First-principles data

DFT-r2SCAN run on Al3BC (P63cm) finished: calculated density = 2.86 g/cm3, ΔE vs. competing phases = -77 meV atom⁻¹, E_coh per atom = 5.11 eV atom⁻¹
r2SCAN+rVV10 run on B2SO6 (C2/m) finished: calculated density = 2.06 g/cm3, ΔE vs. competing phases = 61 meV atom⁻¹, E_coh per atom = 5.58 eV atom⁻¹
DFT-HSE06 run on Sr2La2Mg2TaSbO12 (R3) finished: calculated density = 6.56 g/cm3, ΔE vs. competing phases = 13 meV atom⁻¹
DFT-r2SCAN run on ZnPtO3 (R-3) finished: calculated density = 9.44 g/cm3, ΔE vs. competing phases = 40 meV atom⁻¹, E_coh per atom = 4.15 eV atom⁻¹
DFT-r2SCAN run on La2YO3 (P-3m1) finished: calculated density = 7.19 g/cm3, ΔE vs. competing phases = 65 meV atom⁻¹, E_coh per atom = 6.50 eV atom⁻¹, density of states at the Fermi level = 0.48 per eV per atom
DFT-r2SCAN run on Ba2SnWO6 (P21/c) finished: calculated density = 6.89 g/cm3, ΔE vs. competing phases = 136 meV atom⁻¹, E_coh per atom = 5.76 eV atom⁻¹
DFT-r2SCAN run on ZnV2O6 (C2/m) finished: calculated density = 4.06 g/cm3, ΔE vs. competing phases = 13 meV atom⁻¹, E_coh per atom = 5.42 eV atom⁻¹; vs measured: ZnV2O6 (C2): density 4350 kg/m³
DFT-r2SCAN run on Mg2Ir5AlB2 (P4/mbm) finished: calculated density = 13.68 g/cm3, ΔE vs. competing phases = -55 meV atom⁻¹, E_coh per atom = 6.15 eV atom⁻¹, density of states at the Fermi level = 0.25 per eV per atom
DFT-HSE06 run on CuMg30AlO32 (P4/mmm) finished: calculated density = 3.73 g/cm3, ΔE vs. competing phases = 22 meV atom⁻¹
r2SCAN+rVV10 run on CdBeSe2 (Pna21) finished: calculated density = 5.28 g/cm3, ΔE vs. competing phases = 20 meV atom⁻¹, E_coh per atom = 3.47 eV atom⁻¹
DFT-HSE06 run on Ba4Zr3TiO12 (P4/mmm) finished: calculated density = 6.20 g/cm3, ΔE vs. competing phases = 13 meV atom⁻¹
DFT-r2SCAN run on ZrTiO4 (P2) finished: calculated density = 4.98 g/cm3, E_coh per atom = 7.11 eV atom⁻¹; vs measured: ZrTiO4 (orthorhombic, Pbcn): density 5.15 g/cm³ (theoretical density from unit cell)
DFT-r2SCAN run on Ba2RhPd (Pmma) finished: calculated density = 6.53 g/cm3, ΔE vs. competing phases = 24 meV atom⁻¹, E_coh per atom = 3.79 eV atom⁻¹, density of states at the Fermi level = 0.49 per eV per atom
r2SCAN+rVV10 run on Ge2S3F (R3) finished: calculated density = 3.39 g/cm3, ΔE vs. competing phases = 193 meV atom⁻¹, E_coh per atom = 3.70 eV atom⁻¹
DFT-r2SCAN run on Sc4GeSe3 (I4/mmm) finished: calculated density = 4.95 g/cm3, ΔE vs. competing phases = -2 meV atom⁻¹, E_coh per atom = 5.11 eV atom⁻¹, density of states at the Fermi level = 0.41 per eV per atom
DFT-r2SCAN run on PbMnO3 (R-3) finished: calculated density = 6.53 g/cm3, E_coh per atom = 4.68 eV atom⁻¹
r2SCAN+rVV10 run on ReTeSe (F-43m) finished: calculated density = 9.75 g/cm3, E_coh per atom = 4.71 eV atom⁻¹
DFT-r2SCAN run on Sc3ThHfCN4 (C2/m) finished: calculated density = 7.82 g/cm3, ΔE vs. competing phases = 102 meV atom⁻¹, E_coh per atom = 6.88 eV atom⁻¹, density of states at the Fermi level = 0.14 per eV per atom
DFT-r2SCAN run on Y2GaIrW2O12 (Pc) finished: calculated density = 7.93 g/cm3, ΔE vs. competing phases = 38 meV atom⁻¹, E_coh per atom = 6.34 eV atom⁻¹
r2SCAN+rVV10 run on NiRu8Zn7Sb8 (Fm-3m) finished: calculated density = 9.12 g/cm3, ΔE vs. competing phases = 38 meV atom⁻¹, E_coh per atom = 4.05 eV atom⁻¹, density of states at the Fermi level = 0.33 per eV per atom
DFT-r2SCAN run on HfSnO3 (R-3) finished: calculated density = 6.36 g/cm3, ΔE vs. competing phases = 119 meV atom⁻¹, E_coh per atom = 6.35 eV atom⁻¹
DFT-r2SCAN run on CuF3 (R-3c) finished: calculated density = 4.53 g/cm3, ΔE vs. competing phases = -153 meV atom⁻¹, E_coh per atom = 3.30 eV atom⁻¹
DFT-r2SCAN run on YCoC (P42/mmc) finished: calculated density = 5.80 g/cm3, ΔE vs. competing phases = -42 meV atom⁻¹, E_coh per atom = 5.86 eV atom⁻¹, density of states at the Fermi level = 0.33 per eV per atom
r2SCAN+D4 run on Ta2Nb3O11Cl2 (Amm2) finished: calculated density = 5.24 g/cm3, ΔE vs. competing phases = 57 meV atom⁻¹, density of states at the Fermi level = 0.21 per eV per atom
r2SCAN+rVV10 run on ordered Hg0.3125Cd0.6875P2 (P1) finished: calculated density = 4.84 g/cm3, ΔE vs. competing phases = 27 meV atom⁻¹, E_coh per atom = 2.86 eV atom⁻¹
DFT-PBEsol run on CsInF3 (Fm-3m) finished: calculated density = 4.96 g/cm3, ΔE vs. competing phases = 34 meV atom⁻¹
DFT-r2SCAN run on Tl3Sc5O12 (R-3) finished: calculated density = 6.57 g/cm3, ΔE vs. competing phases = 53 meV atom⁻¹, E_coh per atom = 5.66 eV atom⁻¹
r2SCAN+rVV10 run on ordered Hg0.5Cd0.5P2 (Pc) finished: calculated density = 5.26 g/cm3, ΔE vs. competing phases = 39 meV atom⁻¹, E_coh per atom = 2.78 eV atom⁻¹
r2SCAN+rVV10 run on Zn2GeSiAs4 (I-4) finished: calculated density = 5.07 g/cm3, ΔE vs. competing phases = 0 meV atom⁻¹, E_coh per atom = 3.30 eV atom⁻¹
DFT-r2SCAN run on Li5AlSiSe2 (P-3m1) finished: calculated density = 2.57 g/cm3, ΔE vs. competing phases = 19 meV atom⁻¹, E_coh per atom = 3.37 eV atom⁻¹
r2SCAN+rVV10 run on K2ZnSe2 (Ibam) finished: calculated density = 3.49 g/cm3, ΔE vs. competing phases = -46 meV atom⁻¹, E_coh per atom = 3.01 eV atom⁻¹
DFT-r2SCAN run on SiO2 (Ia-3d) finished: calculated density = 1.93 g/cm3, ΔE vs. competing phases = 22 meV atom⁻¹, E_coh per atom = 6.45 eV atom⁻¹; vs measured: SiO2 (amorphous, fused quartz fiber): density 2.2 g/cm³; SiO2 (phase not stated): cohesive energy 1864.9 kJ/mol (298 K)